Simulation summary

Y + Os system (two neutral atoms in free space), lowest potential curve found, separated-atom asymptote set to zero; scalar-relativistic PBE0 (remark: not checked against measurements; lacks spin-orbit coupling, which matters here); pair potential V(r) at r = 1.8 Å -0.999 eV; pair potential V(r) at r = 2 Å -3.315 eV
S + Sb system (two neutral atoms in free space), lowest potential curve found, separated-atom asymptote set to zero; scalar-relativistic Hartree-Fock (remark: not checked against measurements); pair potential V(r) at r = 1.2 Å 64.13 eV; pair potential V(r) at r = 1.3 Å 43.24 eV; pair potential V(r) at r = 1.4 Å 28.38 eV; pair potential V(r) at r = 1.5 Å 17.91 eV; pair potential V(r) at r = 1.6 Å 10.69 eV; pair potential V(r) at r = 1.8 Å 2.727 eV
N + Sr system (two neutral atoms in free space), lowest potential curve found, separated-atom asymptote set to zero; scalar-relativistic MP2 (remark: not checked against measurements); pair potential V(r) at r = 1.8 Å -0.593 eV; pair potential V(r) at r = 2 Å -0.708 eV
Ca + Tc system (two neutral atoms in free space), lowest potential curve found, separated-atom asymptote set to zero; scalar-relativistic MP2 (remark: not checked against measurements); pair potential V(r) at r = 1.3 Å 27.70 eV; pair potential V(r) at r = 2.2 Å 0.303 eV
Br + Sn system (two neutral atoms in free space), lowest potential curve found, separated-atom asymptote set to zero; scalar-relativistic LDA (remark: not checked against measurements); pair potential V(r) at r = 1.3 Å 55.28 eV; pair potential V(r) at r = 1.4 Å 35.98 eV; pair potential V(r) at r = 1.5 Å 22.78 eV; pair potential V(r) at r = 1.6 Å 13.69 eV; pair potential V(r) at r = 1.8 Å 3.174 eV; pair potential V(r) at r = 2 Å -1.610 eV
an isolated pair of neutral B and Re atoms, lowest electronic state found, relative to the separate atoms; scalar-relativistic PBE0 (remark: not checked against measurements; lacks spin-orbit coupling, which matters here); pair potential V(r) at r = 1.3 Å 5.295 eV; pair potential V(r) at r = 1.4 Å 1.287 eV; pair potential V(r) at r = 1.5 Å -1.112 eV; pair potential V(r) at r = 1.6 Å -2.460 eV
Ga + Lu system (two neutral atoms in free space), lowest potential curve found, separated-atom asymptote set to zero; scalar-relativistic CCSD(T) (remark: not checked against measurements); pair potential V(r) at r = 1 Å 165.2 eV; pair potential V(r) at r = 1.1 Å 105.2 eV; pair potential V(r) at r = 1.2 Å 67.91 eV; pair potential V(r) at r = 1.3 Å 44.38 eV; pair potential V(r) at r = 1.4 Å 29.41 eV; pair potential V(r) at r = 1.5 Å 19.78 eV
O + Se system (two neutral atoms in free space), lowest potential curve found, separated-atom asymptote set to zero; scalar-relativistic PBE0 (remark: not checked against measurements); pair potential V(r) at r = 0.45 Å 763.1 eV; pair potential V(r) at r = 0.5 Å 560.1 eV; pair potential V(r) at r = 0.6 Å 321.1 eV; pair potential V(r) at r = 0.7 Å 193.6 eV; pair potential V(r) at r = 0.8 Å 114.2 eV; pair potential V(r) at r = 0.9 Å 64.37 eV
V + Ir system (two neutral atoms in free space), lowest potential curve found, separated-atom asymptote set to zero; scalar-relativistic LDA (remark: not checked against measurements); pair potential V(r) at r = 0.7 Å 683.2 eV; pair potential V(r) at r = 0.8 Å 384.5 eV; pair potential V(r) at r = 0.9 Å 221.3 eV
Ca + Ir system (two neutral atoms in free space), lowest potential curve found, separated-atom asymptote set to zero; scalar-relativistic Hartree-Fock (remark: not checked against measurements; lacks spin-orbit coupling, which matters here); pair potential V(r) at r = 1 Å 144.4 eV; pair potential V(r) at r = 1.1 Å 90.72 eV; pair potential V(r) at r = 1.2 Å 57.43 eV; pair potential V(r) at r = 1.3 Å 36.28 eV; pair potential V(r) at r = 1.4 Å 22.84 eV; pair potential V(r) at r = 1.5 Å 14.47 eV
Si + Mo system (two neutral atoms in free space), lowest potential curve found, separated-atom asymptote set to zero; scalar-relativistic Hartree-Fock (remark: not checked against measurements); pair potential V(r) at r = 1.8 Å 3.578 eV; pair potential V(r) at r = 2 Å 1.209 eV; pair potential V(r) at r = 2.2 Å 0.119 eV
V + W system (two neutral atoms in free space), lowest potential curve found, separated-atom asymptote set to zero; scalar-relativistic PBE0 (remark: not checked against measurements; lacks spin-orbit coupling, which matters here); pair potential V(r) at r = 1 Å 121.4 eV; pair potential V(r) at r = 1.1 Å 70.24 eV; pair potential V(r) at r = 1.2 Å 39.53 eV; pair potential V(r) at r = 1.3 Å 21.04 eV; pair potential V(r) at r = 1.4 Å 10.20 eV; pair potential V(r) at r = 1.5 Å 4.195 eV
Mo + Rh system (two neutral atoms in free space), lowest potential curve found, separated-atom asymptote set to zero; scalar-relativistic MP2 (remark: not checked against measurements; less sure, as one determinant describes the pair poorly); pair potential V(r) at r = 1 Å 184.3 eV; pair potential V(r) at r = 2 Å -2.485 eV
Ar + Hg system (two neutral atoms in free space), lowest potential curve found, separated-atom asymptote set to zero; scalar-relativistic Hartree-Fock (remark: not checked against measurements); pair potential V(r) at r = 3.5 Å 0.096 eV
K + Au system (two neutral atoms in free space), lowest potential curve found, separated-atom asymptote set to zero; scalar-relativistic r2SCAN (remark: not checked against measurements); pair potential V(r) at r = 2.2 Å -1.397 eV; pair potential V(r) at r = 2.4 Å -2.267 eV
Pb + Bi system (two neutral atoms in free space), lowest potential curve found, separated-atom asymptote set to zero; scalar-relativistic Hartree-Fock (remark: not checked against measurements; lacks spin-orbit coupling, which matters here); pair potential V(r) at r = 2 Å 7.312 eV; pair potential V(r) at r = 2.2 Å 3.053 eV; pair potential V(r) at r = 2.4 Å 1.147 eV; pair potential V(r) at r = 2.6 Å 0.128 eV